ZnO (F-43m), Au on Zn's site by r2SCAN, against HSE06's band edges => defect donor level below the conduction band edge 1.56 eV, acceptor energy level EA measured from the top of the valence band 1.72 eV, depth of the defect's deepest level from the nearer band edge 0.84 eV
magnesium zinc sulfide (MgZnS₂) (No. 115), Auᵢ center by r2SCAN, against HSE06's band edges => defect donor level below the conduction band edge 1.05 eV, acceptor energy level EA measured from the top of the valence band 2.87 eV, depth of the defect's deepest level from the nearer band edge 1.05 eV
Ba₃SrSi₈O₈N₈ (No. 1), Liᵢ center by r2SCAN, against HSE06's band edges => defect donor level below the conduction band edge 0.22 eV, depth of the defect's deepest level from the nearer band edge 0.22 eV
SiSeS (P21/c), As on Si's site by r2SCAN+rVV10, against HSE06's band edges => defect donor level below the conduction band edge 2.43 eV, acceptor energy level EA measured from the top of the valence band 1.71 eV, depth of the defect's deepest level from the nearer band edge 1.71 eV
CaSi2B2O8 (Pnma), interstitial K by r2SCAN, against HSE06's band edges => defect donor level below the conduction band edge 1.41 eV, depth of the defect's deepest level from the nearer band edge 1.41 eV
TiGeTe₆ (No. 12), Alᵢ center by r2SCAN+rVV10, against HSE06's band edges => defect donor level below the conduction band edge 0.04 eV, acceptor energy level EA measured from the top of the valence band 0.52 eV, depth of the defect's deepest level from the nearer band edge 0.04 eV
indium telluride (In₄Te₃) (No. 58), Naᵢ center by a hydrogen-like model (on r2SCAN+rVV10's band mass) (remark: a hydrogen-like estimate) => defect donor level below the conduction band edge 0.00 eV, depth of the defect's deepest level from the nearer band edge 0.00 eV
mercury zinc sulfide (Hg₃ZnS₄) (No. 215), Znᵢ center by a hydrogen-like model (on r2SCAN+rVV10's band mass) (remark: a hydrogen-like estimate) => defect donor level below the conduction band edge 0.00 eV, depth of the defect's deepest level from the nearer band edge 0.01 eV
Mg₂Sn₂AsP₃ (No. 5), Ni_Sn center by r2SCAN+rVV10, against HSE06's band edges => defect donor level below the conduction band edge 1.65 eV, acceptor energy level EA measured from the top of the valence band 0.60 eV, depth of the defect's deepest level from the nearer band edge 0.60 eV
orthorhombic Y₂TiO₅ (No. 62), Niᵢ center by r2SCAN, against HSE06's band edges => defect donor level below the conduction band edge 1.81 eV, depth of the defect's deepest level from the nearer band edge 2.41 eV
bismuth tin oxide (Bi₁₂SnO₂₀) (No. 197), Pb_Bi center by r2SCAN, against HSE06's band edges => defect donor level below the conduction band edge 2.50 eV, acceptor energy level EA measured from the top of the valence band 1.01 eV, depth of the defect's deepest level from the nearer band edge 1.01 eV
Cu₃VSe₃S (No. 160), Vac_Se center by r2SCAN, against HSE06's band edges => defect donor level below the conduction band edge 0.94 eV, depth of the defect's deepest level from the nearer band edge 0.79 eV
tin oxide (SnO) (No. 31), Li_Sn center by r2SCAN+rVV10, against HSE06's band edges => defect donor level below the conduction band edge 2.05 eV
bismuth telluride (Bi₂Te₃) (No. 12), Liᵢ center by a hydrogen-like model (on r2SCAN+rVV10's band mass) (remark: a hydrogen-like estimate) => defect donor level below the conduction band edge 0.00 eV, depth of the defect's deepest level from the nearer band edge 0.00 eV
calcium tin nitride (Ca₇SnN₆) (No. 72), Pt_Sn center by r2SCAN, against HSE06's band edges => defect donor level below the conduction band edge 1.17 eV, acceptor energy level EA measured from the top of the valence band 1.38 eV, depth of the defect's deepest level from the nearer band edge 0.92 eV
γ-B, Mg_B center by r2SCAN, against HSE06's band edges => defect donor level below the conduction band edge 0.56 eV, depth of the defect's deepest level from the nearer band edge 0.84 eV
In₄GeS₄ (No. 205), Mg_In center by r2SCAN, against HSE06's band edges => defect donor level below the conduction band edge 1.12 eV, acceptor energy level EA measured from the top of the valence band 0.89 eV, depth of the defect's deepest level from the nearer band edge 0.89 eV, defect luminescence band maximum 0.64 eV, classical energy barrier to non-radiative capture at the defect 0.17 eV
strontium aluminum oxide (Sr₂Al₆O₁₁) (No. 58), Mgᵢ center by r2SCAN, against HSE06's band edges => defect donor level below the conduction band edge 0.57 eV, depth of the defect's deepest level from the nearer band edge 0.90 eV
zinc selenide (ZnSe), Mgᵢ center by a hydrogen-like model (on r2SCAN's band mass) (remark: a hydrogen-like estimate) => defect donor level below the conduction band edge 0.02 eV, depth of the defect's deepest level from the nearer band edge 0.08 eV
wurtzite CdSe, Naᵢ center by a hydrogen-like model (on r2SCAN's band mass) (remark: a hydrogen-like estimate) => defect donor level below the conduction band edge 0.02 eV, depth of the defect's deepest level from the nearer band edge 0.02 eV
Ag₂GeTe₂S (No. 36), Coᵢ center by r2SCAN+rVV10, against HSE06's band edges => defect donor level below the conduction band edge 0.66 eV, acceptor energy level EA measured from the top of the valence band 0.62 eV, depth of the defect's deepest level from the nearer band edge 0.06 eV
ecandrewsite (ZnTiO₃), Nᵢ center by r2SCAN, against HSE06's band edges => defect donor level below the conduction band edge 2.75 eV, acceptor energy level EA measured from the top of the valence band 2.41 eV, depth of the defect's deepest level from the nearer band edge 2.36 eV
MgBeSi₂P₄ (No. 82), Rh_Si center by r2SCAN, against HSE06's band edges => defect donor level below the conduction band edge 1.13 eV, acceptor energy level EA measured from the top of the valence band 1.43 eV, depth of the defect's deepest level from the nearer band edge 0.85 eV, defect luminescence band maximum 0.95 eV, classical energy barrier to non-radiative capture at the defect 1.25 eV
Zn₂SnSiP₄ (No. 82), Hᵢ center by r2SCAN, against HSE06's band edges => defect donor level below the conduction band edge 0.66 eV, depth of the defect's deepest level from the nearer band edge 0.66 eV, acceptor energy level EA measured from the top of the valence band 1.29 eV, H⁺ interstitial formation energy at the valence band edge 0.68 eV
Cu₂ZnSiTe₂S₂ (No. 5), Rh_Si center by r2SCAN, against HSE06's band edges => defect donor level below the conduction band edge 1.17 eV, acceptor energy level EA measured from the top of the valence band 0.99 eV, depth of the defect's deepest level from the nearer band edge 0.79 eV, defect luminescence band maximum 0.86 eV, classical energy barrier to non-radiative capture at the defect 1.39 eV
cadmium zinc telluride (Cd₇ZnTe₈) (No. 216), Ge_Te center by r2SCAN+rVV10, against HSE06's band edges => defect donor level below the conduction band edge 1.54 eV, defect luminescence band maximum 0.09 eV, classical energy barrier to non-radiative capture at the defect 0.01 eV
BeSnAsP (Cc), Rh on Sn's site by r2SCAN, against HSE06's band edges => defect donor level below the conduction band edge 1.13 eV, acceptor energy level EA measured from the top of the valence band 0.84 eV, depth of the defect's deepest level from the nearer band edge 0.55 eV
potassium tin selenide (K₂SnSe₂) (No. 14), Bi_Se center by r2SCAN+rVV10, against HSE06's band edges => defect donor level below the conduction band edge 1.09 eV, acceptor energy level EA measured from the top of the valence band 1.03 eV, depth of the defect's deepest level from the nearer band edge 0.67 eV
Hg2CdTe3 (Cc), interstitial Ag by a hydrogen-like model (on r2SCAN+rVV10's band mass) (remark: a hydrogen-like estimate) => defect donor level below the conduction band edge 0.00 eV, depth of the defect's deepest level from the nearer band edge 0.00 eV
Hf7ZrO16 (P-1), F on O's site by r2SCAN, against HSE06's band edges => defect donor level below the conduction band edge 0.77 eV, depth of the defect's deepest level from the nearer band edge 0.77 eV
2H-WS₂, Mn_W center by r2SCAN+rVV10, against HSE06's band edges => defect donor level below the conduction band edge 1.34 eV, acceptor energy level EA measured from the top of the valence band 0.91 eV, depth of the defect's deepest level from the nearer band edge 0.67 eV
indium aluminum arsenide (In₇AlAs₈) (No. 216), As_In center by r2SCAN+rVV10, against HSE06's band edges => defect donor level below the conduction band edge 0.03 eV, depth of the defect's deepest level from the nearer band edge 0.30 eV